Computed values

Formula, Space group, System, Functional, Remark, Result
one He atom on free-standing monolayer h-BN with a six-atom hole (one ring) whose 6 rim atoms each carry one H, -, -, r2SCAN+rVV10, r2SCAN+rVV10 missed its lab check on the few such cases measured, "energy relative to the free gas (at the transition state for passing through) 0.49 eV; adsorption energy (in its physisorption well, negative if bound) -0.012 eV; barrier to pass through the sheet from its physisorption well 0.50 eV"
baddeleyite-type (P21/c) Hf₀.₅Zr₀.₅O₂ with Sn substituting 6.25% of the cations and uncompensated vacancies on 3.12% of the O sites, -, "zero external stress, random alloy modelled by one Hf₁₅Zr₁₅Sn₂O₆₂ SQS", r2SCAN+rVV10, -, effective coordination number of Sn 4.1; mean bond length of Sn 2.208 Å; effective coordination number of Hf 6.6; mean bond length of Hf 2.125 Å; effective coordination number of Zr 6.5; mean bond length of Zr 2.134 Å
4H-silicon carbide, P6₃mc, "vacant Si site complexed with F incorporated on the C sublattice, 4H polytype, charge +2, spin 3/2, on the hexagonal site of Si and the quasi-cubic site of C, about Cs symmetry, nucleus: C with 4 Si at 1.88 to 1.89 Å, 2.91 Å from the atom with the most spin, mean of 2 alike", r2SCAN on HSE06 geometries, a state with opposed spins is lower; not HSE06's ground state; in a test radical the isotropic part was over 25% off the all-electron value, isotropic ¹³C hyperfine coupling a 7.35 MHz; axial ¹³C hyperfine coupling b (A∥ = a + 2b) 1.67 MHz
amorphous ZrO2, -, "reaction Zr-O + H2O → Zr-OH + H-O of one molecule with one Zr-O bond, at one 2.05 Å bond picked as typical, with the attacked Zr bonded to 6 O, and the leaving O to 3 Zr at angles of 99° and 125° to the bond", r2SCAN+rVV10, a learned potential made the glass; other bonds change too, zero-point correction to the energy of the molecule beside the bond before it reacts (relative to the free gas and the empty glass) 0.10 eV
hafnium, P6₃/mmc, substitutional Ru impurity, r²SCAN, not checked against measurements, solution energy (against bulk Ru) 0.10 eV
Zn substituting for Al at the Σ5 (210)[001] symmetric tilt grain boundary in L1_2-Al₃Sc, -, solute coverage of one atom per 1.12 nm², PBEsol, not checked against measurements, segregation energy from a substitutional site in bulk Al3Sc (negative if bound) (most stable site) -0.28 eV
an adlayer of CH3 on Ru(0001), -, 1.02 nm² cell, optB88-vdW//rev-vdW-DF2, -, mean adsorption energy per adsorbate (negative if bound) (8.8 per nm²) -2.04 eV; mean adsorption energy per adsorbate (negative if bound) (9.8 per nm²) -1.89 eV; mean adsorption energy per adsorbate (negative if bound) (11.8 per nm²) -1.54 eV
"[11̄0] Σ3 asymmetric tilt GB of face-centered cubic Au, boundary plane (110)/(114)", -, -, PBEsol + Landauer transport, the same calculation in r2SCAN missed its lab check, specific resistance 0.151 fΩ m²; mean electron reflection probability (incident from the (110) grain) 13.0 %; mean electron reflection probability (incident from the (114) grain) 10.7 %; Landauer conductance per area 0.7843 ×10¹⁵ S/m²
Ni(NO)* → Ni* + NO* on the Si-terminated (111) surface of NiSi₂, -, -, optB88-vdW//rev-vdW-DF2, the same calculation in rev-vdW-DF2 missed its lab check, activation barrier from the adsorbed reactant 0.39 eV
two-atom system of uncharged P and Ar in free space, -, "zero of energy at infinitely separated atoms, lowest electronic state obtained", scalar-relativistic LDA, not checked against measurements, interaction energy (0.15 Å apart) 9664.3 eV; interaction energy (0.2 Å apart) 5556.7 eV; interaction energy (0.25 Å apart) 3499.5 eV; interaction energy (0.3 Å apart) 2388.3 eV; interaction energy (0.35 Å apart) 1730.0 eV; interaction energy (0.4 Å apart) 1235.0 eV
the gas-phase dissociation ReCl3 → ReCl2 + Cl, -, -, ωB97M-V//ωB97X-D3(BJ), not checked against measurements, bond dissociation energy at 0 K 3.33 eV
OH-terminated amorphous SiO₂ (4.1 OH nm⁻²), -, "N atom (in C4H12NSi; bonded to 2 C and Si; accepting an H bond from O) of the adsorbed product of the step O-H* + SiH2(NEt2)2 → O-SiH2(NEt2)* + HNEt2, adsorption density 0.69 nm⁻²", r2SCAN ΔSCF on r2SCAN+rVV10 geometries, "its lab check passed, but had no case like this; one small patch, and a learned potential made the glass; the surface is metastable, as it has a lower form; the product may have lower forms", "core-level N 1s binding energy (from the vacuum level of the adsorbate-free surface, calibrated to one measured line) 404.36 eV"
Cl in place of one Si atom 0.3 Å below the Si-terminated C49-TiSi2(021) surface, -, "axes a < c < b, Cl relaxes off the site", rev-vdW-DF2, this method missed its lab check on pure metals; the real surface would probably be partly covered by its own adatoms, "substitution energy (Cl taken from gaseous HCl minus ½ H2, Si returned to solid Si) -0.86 eV; segregation energy (from the like site 5.1 Å deep, negative if this site is favored) -3.37 eV"
asymmetric 33.6° grain boundary (-2 -13 5)/(-3 -3 2) (Σ33) in fcc Al, -, -, r²SCAN, not checked against measurements; sensitive to the k-points, grain boundary energy 0.72 J/m²
the reaction AlH(N(CH3)3)* → AlH* + N(CH3)3* on Rh(111), -, -, harmonic transition-state theory on RPBE//rev-vdW-DF2, -, "log10 of the forward rate constant in s⁻¹ (200 °C) 2.4; log10 of the forward rate constant in s⁻¹ (300 °C) 4.3; log10 of the forward rate constant in s⁻¹ (400 °C) 5.7; log10 of the backward rate constant in s⁻¹ (300 °C, per site at unit coverages) 11.4"
InGaZnO₄ in a low-density amorphous state at 5.53 g/cm³, -, "O atom (bonded to 1 In, 1 Ga and 1 Zn; 2.64 Å from the defect) at an O vacancy (charge +2; the missing O was bonded to 2 In, 1 Ga and 1 Zn; nearest metals Ga at 2.0 Å, Zn at 2.0 Å, In at 2.2 Å, In at 2.7 Å and In at 2.8 Å)", LAK on r2SCAN geometries, such values missed their lab check; a learned potential made the glass, quadrupole coupling C_Q of ¹⁷O 5.25 MHz
clean Co(0001) single-crystal surface, -, "ordered monolayer of the phosphonic acid C8H19O3P (R-PO(OH)2 → RPO3* + H2, R = octyl), surface density 3.17 molecules per nm², 1 in each cell", r2SCAN+rVV10 on rev-vdW-DF2 geometries, this kind of calculation missed its lab check; such changes were mostly too negative, change in work function on coating -1.18 eV
atomic Cl adlayer on Si-terminated hexagonal MoSi₂(101̄1), -, in-plane cell area 1.07 nm², rev-vdW-DF2, not checked against measurements; the surface itself rearranges, "mean formation energy per adsorbate (5.6 per nm², against Cl2(g)) -1.97 eV; mean formation energy per adsorbate (7.5 per nm², against Cl2(g)) -1.91 eV; mean formation energy per adsorbate (9.4 per nm², against Cl2(g)) -1.77 eV"
titanium mononitride, Fm3̄m, "freestanding 0.21-nm-thick (100)-oriented thin film, 1-atom-thick layer", RPBE on rescaled r2SCAN geometries, this method missed its lab check on elements' work functions, work function 3.73 eV
two-atom system of uncharged K and Pt in free space, -, "zero of energy at infinitely separated atoms, lowest electronic state obtained", scalar-relativistic MP2, "not checked against measurements; lacks spin-orbit coupling, which matters here", interaction energy (1 Å apart) 143.3 eV; interaction energy (1.1 Å apart) 89.85 eV; interaction energy (1.2 Å apart) 56.50 eV; interaction energy (1.3 Å apart) 35.11 eV; interaction energy (1.4 Å apart) 21.28 eV; interaction energy (1.5 Å apart) 12.37 eV
amorphous In-Ga-Zn oxide (In:Ga:Zn = 2:1:1), -, "O atom (neighbours In at 2.11 Å (which has 4 O), In at 2.16 Å (5 O), In at 2.25 Å (6 O), In at 2.33 Å (6 O); 2.88 Å from the defect) at interstitial H (charge 0; as H on metal; nearest metals In at 1.9 Å, Ga at 2.5 Å, In at 3.0 Å, Zn at 3.2 Å and In at 3.3 Å)", r²SCAN, a learned potential made the glass; the structure isn't a minimum in HSE06; this form is never the stable one in HSE06, net s spin on the atom (in its PAW sphere) 0.001 electrons; net p spin on the atom (in its PAW sphere) 0.078 electrons
gaseous Cu(OH)(dmap), -, name: (1-dimethylamino-2-propoxo)(hydroxo)copper, ωB97M-V//ωB97X-D3(BJ), -, Cu 3d share of the extra electron's orbital in the rearranged anion 58 %; O 2p share of the extra electron's orbital in the rearranged anion 21 %; Cu 4s share of the extra electron's orbital in the rearranged anion 16 %; root-mean-square radius of the extra electron's orbital in the rearranged anion 1.4 Å
dissociation of gas-phase CF₂ICF₂I on electron capture into neutral F and a loose fragment complex of overall formula CF₂ICFI⁻, -, "parent molecule: tetrafluoro-1,2-diiodoethane", r2SCAN-D4//ωB97X-D3(BJ), not checked against measurements, thermochemical threshold energy at 0 K 1.68 eV
gas-phase ion-pair formation e⁻ + nBuOH → CH3CH2CH2CH2O⁺ (rearranged) + H⁻ + e⁻, -, parent molecule: 1-butanol, PBE0-D3(BJ)//ωB97X-D3(BJ), not checked against measurements, thermochemical threshold energy at 0 K 9.72 eV